Calculated properties

Zn<sub>3</sub>SiGe<sub>2</sub>C<sub>3</sub>S<sub>3</sub> (space group No. 157)
functional: WC
remark: doubtful: it includes the strain energy of another functional's geometry
energy relative to the composition-weighted average of ZnGeCS and ZnSiCS in their P3m1 forms: -8.194 meV atom⁻¹